First-principles data

When orthorhombic Mg₂CdS₃ in Fdd2 is calculated with the Bethe-Salpeter equation (on r²SCAN's bands), the BSE binding energy of the lowest singlet exciton is 0.212 eV, the ΔEST is 25.7 meV, the energy of the first non-dark singlet exciton relative to the lowest singlet is 0.000 meV and the energy offset ΔE of the lowest optically bright exciton from the lowest singlet state is 0.000 meV.
When cubic double perovskite Sr₂AlSbO₆ is calculated with the Bethe-Salpeter equation (on r²SCAN's bands), the BSE binding energy of the lowest singlet exciton is 0.325 eV, the energy of the first non-dark singlet exciton relative to the lowest singlet is 325 meV and the ΔEST is 62.0 meV.
We ran the Bethe-Salpeter equation (on r²SCAN's bands) on K2Se2O7 in C2/c and found that its BSE binding energy of the lowest singlet exciton is 2.386 eV, its ΔEST is 448.0 meV, its oscillator strength f of the lowest-energy bright exciton, maximized over light polarization is 1.0 per nm³, its total oscillator strength per unit volume of the lowest-energy bright exciton is 0.33 per nm³, its energy of the first non-dark singlet exciton relative to the lowest singlet is 409 meV and its energy offset ΔE of the lowest optically bright exciton from the lowest singlet state is 1270 meV.
We ran the Bethe-Salpeter equation (on r²SCAN's bands) on tetragonal silicon(IV) selenide (SiSe₂) in I4̄2d and found that its BSE binding energy of the lowest singlet exciton is 0.110 eV and its energy of the first non-dark singlet exciton relative to the lowest singlet is 110 meV.
We ran the Bethe-Salpeter equation (on r²SCAN's bands) on orthorhombic C₄N₄Te in P2₁2₁2₁ and found that its BSE binding energy of the lowest singlet exciton is 1.010 eV, its energy offset ΔE of the lowest optically bright exciton from the lowest singlet state is 347 meV, its energy of the first non-dark singlet exciton relative to the lowest singlet is 47 meV, its total oscillator strength per unit volume of the lowest-energy bright exciton is 0.36 per nm³, its oscillator strength f of the lowest-energy bright exciton, maximized over light polarization is 1.1 per nm³ and its ΔEST is 969.1 meV.
We ran the Bethe-Salpeter equation (on r²SCAN's bands) on monoclinic In₂C₄As₂N₂H₁₆Se₇ in C2/c and found that its BSE binding energy of the lowest singlet exciton is 0.646 eV, its energy offset ΔE of the lowest optically bright exciton from the lowest singlet state is 67 meV, its energy of the first non-dark singlet exciton relative to the lowest singlet is 64 meV, its total oscillator strength per unit volume of the lowest-energy bright exciton is 0.12 per nm³, its oscillator strength f of the lowest-energy bright exciton, maximized over light polarization is 0.2 per nm³ and its ΔEST is 266.8 meV.
When C-type lutetium sesquioxide is calculated with the Bethe-Salpeter equation (on r²SCAN's bands), the BSE binding energy of the lowest singlet exciton is 0.370 eV, the energy offset ΔE of the lowest optically bright exciton from the lowest singlet state is 0.000 meV, the energy of the first non-dark singlet exciton relative to the lowest singlet is 0.000 meV, the total oscillator strength per unit volume of the lowest-energy bright exciton is 0.50 per nm³ and the oscillator strength f of the lowest-energy bright exciton, maximized over light polarization is 0.5 per nm³.
We ran the Bethe-Salpeter equation (on r²SCAN's bands) on tetragonal CaNdAlO₄ in I4mm and found that its BSE binding energy of the lowest singlet exciton is 0.429 eV, its ΔEST is 27.1 meV, its oscillator strength f of the lowest-energy bright exciton, maximized over light polarization is 0.3 per nm³, its total oscillator strength per unit volume of the lowest-energy bright exciton is 0.21 per nm³, its energy of the first non-dark singlet exciton relative to the lowest singlet is 0.000 meV and its energy offset ΔE of the lowest optically bright exciton from the lowest singlet state is 0.000 meV.
We ran the Bethe-Salpeter equation (on r²SCAN's bands) on hexagonal NaNbO₂ in P6₃/mmc and found that its BSE binding energy of the lowest singlet exciton is 0.212 eV, its ΔEST is 80.4 meV, its oscillator strength f of the lowest-energy bright exciton, maximized over light polarization is 3.5 per nm³, its total oscillator strength per unit volume of the lowest-energy bright exciton is 2.31 per nm³, its energy of the first non-dark singlet exciton relative to the lowest singlet is 0.000 meV and its energy offset ΔE of the lowest optically bright exciton from the lowest singlet state is 0.000 meV.
When geikielite (MgTiO3) in R-3 is calculated with the Bethe-Salpeter equation (on r²SCAN's bands), the BSE binding energy of the lowest singlet exciton is 1.126 eV, the ΔEST is 240.6 meV, the oscillator strength f of the lowest-energy bright exciton, maximized over light polarization is 4.4 per nm³, the total oscillator strength per unit volume of the lowest-energy bright exciton is 2.94 per nm³, the energy of the first non-dark singlet exciton relative to the lowest singlet is 11 meV and the energy spacing from the lowest singlet (S1) to the first bright excitonic state is 11 meV.
When monoclinic diarsenic pentasulfide (As₂S₅) in P2₁/c is calculated with the Bethe-Salpeter equation (on r²SCAN's bands), the BSE binding energy of the lowest singlet exciton is 0.745 eV, the energy offset ΔE of the lowest optically bright exciton from the lowest singlet state is 254 meV, the energy of the first non-dark singlet exciton relative to the lowest singlet is 37 meV, the total oscillator strength per unit volume of the lowest-energy bright exciton is 0.19 per nm³, the oscillator strength f of the lowest-energy bright exciton, maximized over light polarization is 0.6 per nm³ and the ΔEST is 342.4 meV.
We ran the Bethe-Salpeter equation (on r²SCAN's bands) on SrZrO3 in Pnma and found that its BSE binding energy of the lowest singlet exciton is 0.617 eV, its ΔEST is 19.7 meV, its oscillator strength f of the lowest-energy bright exciton, maximized over light polarization is 1.4 per nm³, its total oscillator strength per unit volume of the lowest-energy bright exciton is 0.46 per nm³, its energy of the first non-dark singlet exciton relative to the lowest singlet is 201 meV and its energy offset ΔE of the lowest optically bright exciton from the lowest singlet state is 201 meV.
We ran the Bethe-Salpeter equation (on r²SCAN's bands) on Aurivillius-phase Bi₂W₂O₉ in Pbcn and found that its BSE binding energy of the lowest singlet exciton is 0.329 eV and its energy of the first non-dark singlet exciton relative to the lowest singlet is 0.000 meV.
When hexagonal NaNbS₂ in P6₃/mmc is calculated with the Bethe-Salpeter equation (on r²SCAN's bands), the BSE binding energy of the lowest singlet exciton is 0.118 eV, the ΔEST is 29.6 meV, the oscillator strength f of the lowest-energy bright exciton, maximized over light polarization is 2.4 per nm³, the total oscillator strength per unit volume of the lowest-energy bright exciton is 1.63 per nm³, the energy of the first non-dark singlet exciton relative to the lowest singlet is 2 meV and the energy offset ΔE of the lowest optically bright exciton from the lowest singlet state is 2 meV.
When monoclinic BiTa₃O₉ in P2₁/m is calculated with the Bethe-Salpeter equation (on r²SCAN's bands), the BSE binding energy of the lowest singlet exciton is 0.307 eV, the ΔEST is 23.5 meV, the energy of the first non-dark singlet exciton relative to the lowest singlet is 117 meV and the energy offset ΔE of the lowest optically bright exciton from the lowest singlet state is 218 meV.
When orthorhombic perovskite praseodymium indate is calculated with the Bethe-Salpeter equation (on r²SCAN's bands), the BSE binding energy of the lowest singlet exciton is 0.239 eV, the ΔEST is 23.1 meV and the energy of the first non-dark singlet exciton relative to the lowest singlet is 239 meV.
We ran the Bethe-Salpeter equation (on r²SCAN's bands) on rhombohedral LiSmTe₂ in R3̄m and found that its BSE binding energy of the lowest singlet exciton is 0.168 eV, its oscillator strength f of the lowest-energy bright exciton, maximized over light polarization is 0.56 per nm³, its total oscillator strength per unit volume of the lowest-energy bright exciton is 0.37 per nm³, its energy of the first non-dark singlet exciton relative to the lowest singlet is 0.000 meV and its energy offset ΔE of the lowest optically bright exciton from the lowest singlet state is 0.000 meV.
We ran the Bethe-Salpeter equation (on r²SCAN's bands) on hexagonal AgScO₂ in P6₃/mmc (gap: HSE06) and found that its BSE binding energy of the lowest singlet exciton is 0.263 eV, its energy offset ΔE of the lowest optically bright exciton from the lowest singlet state is 94 meV, its energy of the first non-dark singlet exciton relative to the lowest singlet is 94 meV, its total oscillator strength per unit volume of the lowest-energy bright exciton is 11.71 per nm³ and its oscillator strength f of the lowest-energy bright exciton, maximized over light polarization is 17.6 per nm³.
When Ruddlesden-Popper distrontium titanate in I4/mmm is calculated with the Bethe-Salpeter equation (on r²SCAN's bands), the BSE binding energy of the lowest singlet exciton is 0.437 eV, the ΔEST is 6.1 meV, the oscillator strength f of the lowest-energy bright exciton, maximized over light polarization is 0.2 per nm³, the total oscillator strength per unit volume of the lowest-energy bright exciton is 0.14 per nm³, the energy of the first non-dark singlet exciton relative to the lowest singlet is 23 meV and the energy offset ΔE of the lowest optically bright exciton from the lowest singlet state is 23 meV.
When Ca3Ga4O9 in Cmm2 is calculated with the Bethe-Salpeter equation (on r²SCAN's bands), the BSE binding energy of the lowest singlet exciton is 0.437 eV, the oscillator strength f of the lowest-energy bright exciton, maximized over light polarization is 1.0 per nm³, the total oscillator strength per unit volume of the lowest-energy bright exciton is 0.34 per nm³, the energy of the first non-dark singlet exciton relative to the lowest singlet is 0.000 meV and the energy offset ΔE of the lowest optically bright exciton from the lowest singlet state is 0.000 meV.
We ran the Bethe-Salpeter equation (on r²SCAN's bands) on MgBe2N2 in P-3m1 and found that its BSE binding energy of the lowest singlet exciton is 0.249 eV, its oscillator strength f of the lowest-energy bright exciton, maximized over light polarization is 2.8 per nm³, its total oscillator strength per unit volume of the lowest-energy bright exciton is 1.87 per nm³, its energy of the first non-dark singlet exciton relative to the lowest singlet is 0.000 meV and its energy offset ΔE of the lowest optically bright exciton from the lowest singlet state is 0.000 meV.
When beta-silver orthomolybdate is calculated with the Bethe-Salpeter equation (on r²SCAN's bands), the BSE binding energy of the lowest singlet exciton is 0.580 eV, the ΔEST is 137.2 meV, the oscillator strength f of the lowest-energy bright exciton, maximized over light polarization is 1.1 per nm³, the total oscillator strength per unit volume of the lowest-energy bright exciton is 1.14 per nm³, the energy of the first non-dark singlet exciton relative to the lowest singlet is 439 meV and the energy offset ΔE of the lowest optically bright exciton from the lowest singlet state is 439 meV.
When orthorhombic Sr₂PO₃N in Pnma is calculated with the Bethe-Salpeter equation (on r²SCAN's bands), the BSE binding energy of the lowest singlet exciton is 0.519 eV and the energy of the first non-dark singlet exciton relative to the lowest singlet is 59 meV.
When orthorhombic bismuth vanadium tetraoxide is calculated with the Bethe-Salpeter equation (on r²SCAN's bands), the BSE binding energy of the lowest singlet exciton is 0.443 eV, the ΔEST is 156.5 meV, the oscillator strength f of the lowest-energy bright exciton, maximized over light polarization is 2.33 per nm³, the total oscillator strength per unit volume of the lowest-energy bright exciton is 0.78 per nm³, the energy of the first non-dark singlet exciton relative to the lowest singlet is 0.000 meV and the energy offset ΔE of the lowest optically bright exciton from the lowest singlet state is 0.000 meV.